First-principles data

## Ta2Ni3Rh3 (Pmmm)
r2SCAN results
cell volume per atom: 13 Å³/atom